DFT results

transition-state theory on optB88-vdW//r2SCAN+rVV10 run on (111) face of TiN with a complete NH adlayer in the bulk-continuation nitrogen sites, butanethiol adsorbed, slab cell with a surface area of 0.93 nm² (remark: not checked against measurements) finished: E_a(molecular desorption, 250 °C) in the Arrhenius rate law = 0.57 eV, log10 of the rate constant for non-dissociative desorption in s⁻¹ at 150 °C = 10.3, log10 of the rate constant for non-dissociative desorption in s⁻¹ at 250 °C = 11.6, log10 of the rate constant for non-dissociative desorption in s⁻¹ at 350 °C = 12.5, log10 of the rate constant for non-dissociative desorption in s⁻¹ at 450 °C = 13.1
transition-state theory on ωB97M-V//r2SCAN+rVV10 run on Si-CH3-terminated amorphous SiO2 (4.1 groups per nm²), methoxo(methyl)bis(methylcyclopentadienyl)hafnium adsorbed, slab cell with a surface area of 1.45 nm² (remark: not checked against measurements; one patch of a glass that a learned potential made; the slab may have a lower form) finished: E_a(molecular desorption, 250 °C) in the Arrhenius rate law = 0.72 eV, log10 of the rate constant for non-dissociative desorption in s⁻¹ at 150 °C = 9.7, log10 of the rate constant for non-dissociative desorption in s⁻¹ at 250 °C = 11.4, log10 of the rate constant for non-dissociative desorption in s⁻¹ at 350 °C = 12.5
transition-state theory on r2SCAN+rVV10 run on Mo(110) (clean surface), MoOCl4 adsorbed on a full inhibitor layer of 3-hexyne (bound by hexyne → C6H9* + ½ H2; 3.3 per nm²), slab cell with a surface area of 1.54 nm² (remark: not checked against measurements; the adsorbed precursor is ionized, so this holds only at about one per cell; with estimated vibrations) finished: E_a(molecular desorption, 400 °C) in the Arrhenius rate law = 1.80 eV, log10 of the frequency factor for molecular desorption in s⁻¹ at 400 °C = 16.6, log10 of the rate constant for non-dissociative desorption in s⁻¹ at 250 °C = -0.8, log10 of the rate constant for non-dissociative desorption in s⁻¹ at 400 °C = 3.1, log10 of the rate constant for non-dissociative desorption in s⁻¹ at 550 °C = 5.5
transition-state theory on optB88-vdW//r2SCAN+rVV10 run on W(110) (clean surface), bis(ethylcyclopentadienyl)ruthenium adsorbed on a full inhibitor layer of aniline (bound by aniline → C6H6N* + ½ H2; 2.0 per nm²), less one molecule per cell,, slab cell with a surface area of 1.48 nm² (remark: not checked against measurements; with estimated vibrations) finished: E_a(molecular desorption, 250 °C) in the Arrhenius rate law = 3.12 eV, log10 of the rate constant for non-dissociative desorption in s⁻¹ at 150 °C = -18.5, log10 of the rate constant for non-dissociative desorption in s⁻¹ at 250 °C = -11.4, log10 of the rate constant for non-dissociative desorption in s⁻¹ at 350 °C = -6.6
transition-state theory on optB88-vdW//r2SCAN+rVV10 run on amorphous Al2O3 with 7.2 OH/nm², trimethylaluminium adsorbed on a full inhibitor layer of (dimethylamino)trimethylsilane (bound by SiMe3(NMe2) + H* → SiC3H9* + C2H7N; 2.7 per nm²), slab cell with a surface area of 1.11 nm² (remark: not checked against measurements; one patch of a glass that a learned potential made; the slab has a lower form; with estimated vibrations) finished: E_a(molecular desorption, 250 °C) in the Arrhenius rate law = 0.86 eV, log10 of the rate constant for non-dissociative desorption in s⁻¹ at 150 °C = 9.3, log10 of the rate constant for non-dissociative desorption in s⁻¹ at 250 °C = 11.3, log10 of the rate constant for non-dissociative desorption in s⁻¹ at 350 °C = 12.6
transition-state theory on optB88-vdW//r2SCAN+rVV10 run on bare Cu(111), bis(cyclopentadienyl)ruthenium adsorbed on a full inhibitor layer of pyridine (bound by pyridine → C5H4N* + ½ H2; 4.7 per nm²), 1.48 nm² cell (remark: not checked against measurements; with estimated vibrations) finished: E_a(molecular desorption, 250 °C) in the Arrhenius rate law = 0.60 eV, log10 of the rate constant for non-dissociative desorption in s⁻¹ at 150 °C = 9.1, log10 of the rate constant for non-dissociative desorption in s⁻¹ at 250 °C = 10.5, log10 of the rate constant for non-dissociative desorption in s⁻¹ at 350 °C = 11.4
transition-state theory on HSE06-D3(BJ)//r2SCAN+rVV10 run on beta-Si3N4 (0001) with 6.0 OH and 6.0 NH groups per nm², tetrakis(dimethylamido)hafnium adsorbed on a full inhibitor layer of bis(dimethylamino)dimethylsilane (bound by SiMe2(NMe2)2 + H* → SiC4H12N* + C2H7N; 2.0 per nm²), less one molecule per cell,, slab cell with a surface area of 1.50 nm² (remark: not checked against measurements; the slab has a lower form; with estimated vibrations) finished: E_a(molecular desorption, 250 °C) in the Arrhenius rate law = 1.10 eV, log10 of the rate constant for non-dissociative desorption in s⁻¹ at 150 °C = 6.0, log10 of the rate constant for non-dissociative desorption in s⁻¹ at 250 °C = 8.5, log10 of the rate constant for non-dissociative desorption in s⁻¹ at 350 °C = 10.2
transition-state theory on HSE06-D3(BJ)//r2SCAN+rVV10 run on amorphous HfO2 with 6.7 OH/nm², HfCl4 adsorbed on a full inhibitor layer of 3-hexyne (bound by hexyne + H* → C6H11*; 2.5 per nm²), less one molecule per cell,, slab cell with a surface area of 1.19 nm² (remark: not checked against measurements; one patch of a glass that a learned potential made; with estimated vibrations) finished: E_a(molecular desorption, 250 °C) in the Arrhenius rate law = 2.01 eV, log10 of the rate constant for non-dissociative desorption in s⁻¹ at 150 °C = -6.3, log10 of the rate constant for non-dissociative desorption in s⁻¹ at 250 °C = -1.7, log10 of the rate constant for non-dissociative desorption in s⁻¹ at 350 °C = 1.4
transition-state theory on r2SCAN+rVV10 run on bare Ru(0001), butyltrihydroxysilane adsorbed, 1.01 nm² cell finished: E_a(molecular desorption, 250 °C) in the Arrhenius rate law = 1.63 eV, log10 of the frequency factor for molecular desorption in s⁻¹ at 250 °C = 19.1, log10 of the rate constant for non-dissociative desorption in s⁻¹ at 150 °C = -0.4, log10 of the rate constant for non-dissociative desorption in s⁻¹ at 250 °C = 3.4, log10 of the rate constant for non-dissociative desorption in s⁻¹ at 350 °C = 5.9, log10 of the rate constant for non-dissociative desorption in s⁻¹ at 450 °C = 7.7
transition-state theory on optB88-vdW//r2SCAN+rVV10 run on bare C54 TiSi2(001) surface, HfCl4 adsorbed on a full inhibitor layer of pyridine (bound by pyridine → C5H4N* + H*; 3.8 per nm²), slab cell with a surface area of 1.57 nm² (remark: not checked against measurements; the slab has a lower form; with estimated vibrations) finished: E_a(molecular desorption, 250 °C) in the Arrhenius rate law = 0.62 eV, log10 of the rate constant for non-dissociative desorption in s⁻¹ at 150 °C = 10.2, log10 of the rate constant for non-dissociative desorption in s⁻¹ at 250 °C = 11.6, log10 of the rate constant for non-dissociative desorption in s⁻¹ at 350 °C = 12.6